Computed values

Crystal, Space group, Theory, Result, experimental value
C11H14N2O5, No. 4, r²SCAN+rVV10 shifted to the HSE06 gap, refractive index at long wavelengths 1.64; electronic permittivity 2.70; refractive index at 589 nm 1.67; birefringence at long wavelengths 0.065; birefringence at 589 nm 0.074; Abbe number 34, -
BaMg2Ga2N4, No. 8, r²SCAN shifted to the HSE06 gap, refractive index at long wavelengths 2.31; electronic permittivity 5.35; refractive index at 589 nm 2.42; birefringence at long wavelengths 0.029; birefringence at 589 nm 0.036; Abbe number 16, -
SnO(SeO3), No. 46, r²SCAN shifted to the HSE06 gap, refractive index at long wavelengths 1.86; electronic permittivity 3.47; refractive index at 589 nm 1.90; birefringence at long wavelengths 0.066; birefringence at 589 nm 0.074; Abbe number 34, -
Nd3MnAlS7, P63, r²SCAN shifted to the HSE06 gap, refractive index at long wavelengths 2.47; electronic permittivity 6.11; refractive index at 589 nm 2.61; birefringence at long wavelengths 0.015; birefringence at 589 nm 0.036; Abbe number 13, -
Zr3O3N2, No. 36, r²SCAN shifted to the HSE06 gap, refractive index at long wavelengths 2.26; electronic permittivity 5.10; refractive index at 589 nm 2.34; birefringence at long wavelengths 0.136; birefringence at 589 nm 0.151; Abbe number 22, -
NaAgPtF6, No. 163, r²SCAN shifted to the HSE06 gap, refractive index at long wavelengths 1.72; electronic permittivity 2.95; refractive index at 589 nm 1.78; birefringence at long wavelengths 0.017; birefringence at 589 nm 0.014; Abbe number 14, -
FeSi-type OsSi, -, r²SCAN shifted to the HSE06 gap with spin–orbit coupling, refractive index at long wavelengths 4.44; electronic permittivity 19.7; refractive index at 589 nm 4.59; onset of direct absorption at 1 per μm 0.97 eV; calculated onset above band gap 0.16 eV; onset of direct absorption at 10 per μm 1.30 eV, -
LuOF, No. 14, r²SCAN shifted to the HSE06 gap, refractive index at long wavelengths 1.77; electronic permittivity 3.12; refractive index at 589 nm 1.78; birefringence at long wavelengths 0.063; birefringence at 589 nm 0.067; Abbe number 64, -
Cs2NbCl4F2, No. 139, r²SCAN+rVV10 shifted to the HSE06 gap, refractive index at long wavelengths 1.68; electronic permittivity 2.83; refractive index at 589 nm 1.71; birefringence at long wavelengths 0.068; birefringence at 589 nm 0.082; onset of direct absorption at 1 per μm 3.17 eV, -
Rb3SrPb2F9, P-3m1, r²SCAN shifted to the HSE06 gap, refractive index at long wavelengths 1.55; electronic permittivity 2.42; refractive index at 589 nm 1.58; birefringence at long wavelengths 0.003; birefringence at 589 nm 0.005; Abbe number 35, -
CsNaU2O7, P4/mmm, r²SCAN shifted to the HSE06 gap, refractive index at long wavelengths 1.98; electronic permittivity 3.91; refractive index at 589 nm 2.04; birefringence at long wavelengths 0.001; birefringence at 589 nm 0.015; Abbe number 22, -
Y6NiI10, No. 2, r²SCAN+rVV10 shifted to the HSE06 gap, refractive index at long wavelengths 2.74; electronic permittivity 7.49; refractive index at 589 nm 2.16; birefringence at long wavelengths 0.127; birefringence at 589 nm 0.338; onset of direct absorption at 1 per μm 0.99 eV, -
alpha-RuP4, P21/c, r²SCAN shifted to the HSE06 gap, refractive index at long wavelengths 3.75; electronic permittivity 14.0; refractive index at 589 nm 4.30; birefringence at long wavelengths 0.093; birefringence at 589 nm 0.388; onset of direct absorption at 1 per μm 1.64 eV, -
BaLaAlO4, No. 19, r²SCAN shifted to the HSE06 gap, refractive index at long wavelengths 1.90; electronic permittivity 3.61; refractive index at 589 nm 1.93; birefringence at long wavelengths 0.037; birefringence at 589 nm 0.040; Abbe number 45, -
C4H10Hg2O6P2, No. 14, r²SCAN+rVV10 shifted to the HSE06 gap, refractive index at long wavelengths 1.79; electronic permittivity 3.20; refractive index at 589 nm 1.83; birefringence at long wavelengths 0.139; birefringence at 589 nm 0.165; Abbe number 30, -
Pr4N2Se3, No. 15, r²SCAN shifted to the HSE06 gap, refractive index at long wavelengths 2.62; electronic permittivity 6.84; refractive index at 589 nm 2.84; birefringence at long wavelengths 0.059; birefringence at 589 nm 0.092; onset of direct absorption at 1 per μm 2.39 eV, -
CoOs(NH3)6(SCN)6, No. 2, r²SCAN+rVV10 shifted to the HSE06 gap, refractive index at long wavelengths 1.98; electronic permittivity 3.94; refractive index at 589 nm 2.08; birefringence at long wavelengths 0.264; birefringence at 589 nm 0.323; onset of direct absorption at 1 per μm 1.62 eV, -
NaCdSe, No. 2, r²SCAN+rVV10 shifted to the HSE06 gap, refractive index at long wavelengths 2.59; electronic permittivity 6.70; refractive index at 589 nm 3.02; birefringence at long wavelengths 0.224; birefringence at 589 nm 0.575; onset of direct absorption at 1 per μm 2.01 eV, -
Y2GeBr2, No. 164, r²SCAN+rVV10 shifted to the HSE06 gap, refractive index at long wavelengths 3.26; electronic permittivity 10.6; refractive index at 589 nm 2.48; birefringence at long wavelengths 0.860; birefringence at 589 nm 0.813; onset of direct absorption at 1 per μm 0.97 eV, -
ZnSO4·H2O, No. 15, r²SCAN shifted to the HSE06 gap, refractive index at long wavelengths 1.62; electronic permittivity 2.63; refractive index at 589 nm 1.63; birefringence at long wavelengths 0.057; birefringence at 589 nm 0.059; Abbe number 82, "refractive index 1.63 (gunningite, at 589 nm, greatest principal value)"
Bi3SBr7, No. 156, r²SCAN shifted to the HSE06 gap with spin–orbit coupling, refractive index at long wavelengths 2.51; electronic permittivity 6.31; refractive index at 589 nm 2.87; birefringence at long wavelengths 0.120; birefringence at 589 nm 0.213; onset of direct absorption at 1 per μm 2.33 eV, -
SrPbTi2O6, No. 38, r²SCAN shifted to the HSE06 gap, refractive index at long wavelengths 2.32; electronic permittivity 5.36; refractive index at 589 nm 2.40; birefringence at long wavelengths 0.022; birefringence at 589 nm 0.037; Abbe number 20, "Pb0.5Sr0.5TiO3 (alloy): refractive index 2.27 (film, at 532 nm)"
CsNaC2, No. 57, r²SCAN shifted to the HSE06 gap, refractive index at long wavelengths 1.72; electronic permittivity 2.95; refractive index at 589 nm 1.75; birefringence at long wavelengths 0.125; birefringence at 589 nm 0.139; Abbe number 30, -
ScTaO4, No. 14, r²SCAN shifted to the HSE06 gap, refractive index at long wavelengths 2.12; electronic permittivity 4.48; refractive index at 589 nm 2.17; birefringence at long wavelengths 0.126; birefringence at 589 nm 0.133; Abbe number 30, -